Formula & Symmetry & Theory & Density [g cm⁻³] & Decomposition energy (negative if stable) [meV/atom] & Cohesive energy of the solid [eV per atom] & Density of states at the Fermi level [per eV per atom] \\
\hline
Sc$_3$Ni$_2$Si$_3$ & Cmcm, no. 63 & r²SCAN & 4.47 & -3 & 5.33 & 0.31 \\